## beta-gallium oxide, Cl_O–Zn_Ga center
HSE06 hybrid DFT results
remark: shallow levels aren't counted
most positive stable net charge: 2 e
lowest stable charge state: 0 e

## alpha-alumina, Cl_O–Zn_Al center
HSE06 hybrid DFT results
pair binding energy (> 0 is attractive) for Fermi energy at the valence band edge: 0.76 eV
pair binding energy (> 0 is attractive) for Fermi energy at mid-gap: 1.01 eV
pair binding energy (> 0 is attractive) for neutral defects: 8.10 eV